r2SCAN+rVV10 predicts that Pd13Te3(100) [Fd-3m] with a Na(100) [Im-3m] overlayer has a work of separation of 1.85 J/m², a shortest distance across of 2.68 Å and a contact potential of -2.06 eV. r2SCAN+rVV10 gives TiSi2(111) [Fddd] with a Ti2N(111) [P4_2/mnm] overlayer a work of separation of 3.33 J/m², a shortest distance across of 1.87 Å and a contact potential of -0.274 eV. r2SCAN+rVV10 gives PbS(100) [Fm-3m] with a PtAs2(100) [Pa-3] overlayer a work of separation of 1.02 J/m², a shortest distance across of 2.28 Å and an interface dipole of 1.21 eV. r2SCAN+rVV10 predicts that TiAl3(001) [I4/mmm] with a NbO(100) [Pm-3m] overlayer has a work of separation of 3.65 J/m², a shortest distance across of 2.09 Å and a contact potential of -0.966 eV.